DFT results

According to v2-sregTM, the (110) surface of Na5Cl4Br in C2/m (15.1 Å film) has an electron affinity of 1.95 eV.
At the HSE06 level, the (11$\bar{2}$0) surface of rhombohedral HgK$_2$Cs$_2$Sb$_2$ in R$\bar{3}$m, rhombohedral (15.2 Å slab) shows an electron affinity of 2.05 eV.